First-principles data

LAK on r2SCAN geometries gives a Zn atom (bonded to 3 O and 1 H; to 4 O without the defect; 1.83 Å from the defect) at an O vacancy holding one H (charge +1; as H on metal; the missing O was bonded to 2 Ga and 2 Zn; nearest metals Ga at 1.8 Å, Zn at 2.0 Å, Ga at 2.5 Å, Zn at 2.7 Å and Zn at 2.9 Å) in amorphous Ga-Zn oxide (Ga:Zn = 1:1) (remark: such values missed their lab check; a learned potential made the glass) a zinc-67 quadrupolar coupling C_Q of 28.8 MHz.

r2SCAN gives a Zn atom (bonded to 4 O; 3.86 Å from the defect) at interstitial H (charge -1; as H on metal; nearest metals Ga at 1.6 Å, Zn at 2.4 Å, In at 2.7 Å, In at 3.3 Å and In at 3.3 Å) in amorphous In-Ga-Zn oxide (In:Ga:Zn = 2:1:1) (remark: such values missed their lab check; a learned potential made the glass; usually not the lowest form at this charge) a zinc-67 quadrupolar coupling C_Q of 27.9 MHz and a quadrupolar asymmetry of 0.78.

HSE06 on r2SCAN geometries predicts that a Zn atom (bonded to 4 O; 2.45 Å from the defect) at interstitial H (charge +1; as a hydroxyl; nearest metals Zn at 2.5 Å, Zn at 2.5 Å, In at 2.6 Å, Zn at 2.7 Å and In at 2.7 Å) in amorphous InGaZnO_x (In/Ga/Zn molar ratio 1/1/4) (remark: such values missed their lab check; a learned potential made the glass; includes a lasting rearrangement of the glass) has a zinc-67 quadrupolar coupling C_Q of -16.2 MHz.

r2SCAN gives a Zn atom (bonded to 5 O; to 4 O without the defect; 3.55 Å from the defect) at interstitial H (charge -1; as H on metal; nearest metals Ga at 1.6 Å, Zn at 2.1 Å, In at 3.1 Å, Zn at 3.2 Å and In at 3.3 Å) in amorphous In-Ga-Zn oxide (In:Ga:Zn = 3:1:2) (remark: such values missed their lab check; a learned potential made the glass; usually not the lowest form at this charge; includes a lasting rearrangement of the glass; the sign means little, as η is near 1) a zinc-67 quadrupolar coupling C_Q of 18.3 MHz and a quadrupolar asymmetry of 0.91.

LAK on r2SCAN geometries gives a Zn atom (bonded to 5 O at 1.92 to 2.19 Å) in amorphous InGaZnO_x (In/Ga/Zn molar ratio 2/1/3) (non-defective cell, melt-quench realization 1) (remark: such values missed their lab check; a learned potential made the glass) a zinc-67 quadrupolar coupling C_Q of -28.3 MHz.

HSE06 on r2SCAN geometries gives a Zn atom (bonded to 5 O at 1.96 to 2.27 Å) in amorphous InGaZnO4 of low density (5.24 g/cm³) (defect-free, quenched sample 1) (remark: such values missed their lab check; a learned potential made the glass) a zinc-67 quadrupolar coupling C_Q of -11.2 MHz.

LAK on r2SCAN geometries predicts that a Zn atom (bonded to 5 O; 2.43 Å from the defect) at interstitial H (charge +1; as a hydroxyl; nearest metals Ga at 2.4 Å, Zn at 2.4 Å, Ga at 2.6 Å, Ga at 3.1 Å and Ga at 3.2 Å) in amorphous Ga-Zn oxide (Ga:Zn = 5:1) (remark: such values missed their lab check; a learned potential made the glass) has a zinc-67 quadrupolar coupling C_Q of 15.6 MHz.

r2SCAN gives a Zn atom (bonded to 4 O at 1.99 to 2.06 Å) in amorphous InGaZnO_x (In/Ga/Zn molar ratio 3/1/1) (non-defective cell, melt-quench realization 2) (remark: such values missed their lab check; a learned potential made the glass) a zinc-67 quadrupolar coupling C_Q of 21.3 MHz and a quadrupolar asymmetry of 0.48.